DFT results

Mo₂SSe₂Te [P-6m2, #187], neutral Mo vacancy (next to 3 Se and 3 Te), 36-atom cell | r2SCAN+rVV10 | mean outward shift of the defect site's first shell of neighbours: -0.039 Å | largest shift of a host atom: 0.167 Å
Fe₃Co₄ [I4/mmm, #139], neutral Co-on-Fe antisite defect (site 1 of 2), 35-atom cell | r2SCAN | mean outward shift of the defect site's first shell of neighbours: -0.006 Å | largest shift of a host atom: 0.014 Å
V₉W₄ [R-3m, #166], neutral vanadium vacancy (6-fold site), 52-atom cell | r2SCAN | mean outward shift of the defect site's first shell of neighbours: -0.205 Å | largest shift of a host atom: 0.233 Å
BiSbTe [Pnma, #62], neutral Sb vacancy, 24-atom cell | r2SCAN | mean outward shift of the defect site's first shell of neighbours: -0.531 Å | largest shift of a host atom: 1.677 Å
Ag2SnSiTe4 [Fmm2], neutral Ag-on-Sn antisite, 32-atom cell | r2SCAN | mean outward shift of the defect site's first shell of neighbours: 0.013 Å | largest shift of a host atom: 0.288 Å
Zr₃CN [R3m, #160], neutral N vacancy, 35-atom cell | r2SCAN | mean outward shift of the defect site's first shell of neighbours: 0.072 Å | largest shift of a host atom: 0.080 Å
MgAg₂GeTe₄ [I-42m, #121], neutral Mg-on-Ag antisite defect, 32-atom cell | r2SCAN | mean outward shift of the defect site's first shell of neighbours: 0.018 Å | largest shift of a host atom: 0.068 Å
TaAu₄ [C2/m, #12], neutral Au vacancy (site 2 of 2), 30-atom cell | r2SCAN | mean outward shift of the defect site's first shell of neighbours: -0.071 Å | largest shift of a host atom: 0.307 Å
K₂BaCuN₆O₁₂ [Fmmm, #69], neutral O vacancy (site 3 of 3), 44-atom cell | r2SCAN | mean outward shift of the defect site's first shell of neighbours: -0.024 Å | largest shift of a host atom: 0.279 Å
LaYP₂ [R-3m, #166], neutral La vacancy, 28-atom cell | r2SCAN | mean outward shift of the defect site's first shell of neighbours: 0.097 Å | largest shift of a host atom: 0.102 Å
ZrCo₄Pd [F-43m, #216], neutral Pd vacancy, 24-atom cell | r2SCAN | mean outward shift of the defect site's first shell of neighbours: 0.011 Å | largest shift of a host atom: 0.048 Å
In₂SiO₅ [P-1, #2], neutral Si vacancy (site 1 of 2), 32-atom cell | HSE06 | mean outward shift of the defect site's first shell of neighbours: 0.211 Å | largest shift of a host atom: 0.434 Å
MgZn₃Se₃Te [Amm2, #38], neutral Mg-on-Zn antisite defect (next to 2 Se and 2 Te), 32-atom cell | r2SCAN | mean outward shift of the defect site's first shell of neighbours: 0.087 Å | largest shift of a host atom: 0.105 Å
Cr₃GaTiSe₈ [R3m, #160], neutral Ti-on-Cr antisite defect, 26-atom cell | r2SCAN | mean outward shift of the defect site's first shell of neighbours: 0.039 Å | largest shift of a host atom: 0.130 Å
MgZn₃SeTe₃ [Cm, #8], neutral Te-on-Se antisite defect, 32-atom cell | PBEsol | mean outward shift of the defect site's first shell of neighbours: 0.132 Å | largest shift of a host atom: 0.204 Å
MgLa3Ag4 [P4/mmm], neutral Ag vacancy (13-fold site), 32-atom cell | r2SCAN | mean outward shift of the defect site's first shell of neighbours: 0.016 Å | largest shift of a host atom: 0.164 Å
TiNbMo₆ [P4/mmm, #123], neutral Ti-on-Nb antisite defect, 32-atom cell | r2SCAN | mean outward shift of the defect site's first shell of neighbours: -0.002 Å | largest shift of a host atom: 0.021 Å
Hf₃Sn₂S₅Se₅ [P3m1, #156], neutral S-on-Sn antisite defect (site 2 of 2), 45-atom cell | r2SCAN+rVV10 | mean outward shift of the defect site's first shell of neighbours: -0.065 Å | largest shift of a host atom: 0.157 Å
LiSnAs [R-3m, #166], neutral Sn-on-Li antisite defect, 24-atom cell | r2SCAN | mean outward shift of the defect site's first shell of neighbours: 0.073 Å | largest shift of a host atom: 0.275 Å
ScHf2ZrN4 [P2/m], neutral N vacancy (next to 3 Hf, 1 Sc and 2 Zr), 32-atom cell | r2SCAN | mean outward shift of the defect site's first shell of neighbours: 0.049 Å | largest shift of a host atom: 0.080 Å
BaNiCu₂ [R3m, #160], neutral Cu-on-Ni antisite defect, 32-atom cell | r2SCAN | mean outward shift of the defect site's first shell of neighbours: 0.011 Å | largest shift of a host atom: 0.041 Å
La₅Sn₃Br [P6₃/mcm, #193], neutral Sn-on-Br antisite defect, 36-atom cell | r2SCAN | mean outward shift of the defect site's first shell of neighbours: -0.007 Å | largest shift of a host atom: 0.087 Å
CaPt₂ZnSi [P4/nmm, #129], neutral Si vacancy, 30-atom cell | r2SCAN | mean outward shift of the defect site's first shell of neighbours: 0.042 Å | largest shift of a host atom: 0.218 Å
TaWV2S8 [P-6m2], neutral S-on-V antisite, 36-atom cell | rVV10 | mean outward shift of the defect site's first shell of neighbours: 0.140 Å | largest shift of a host atom: 0.241 Å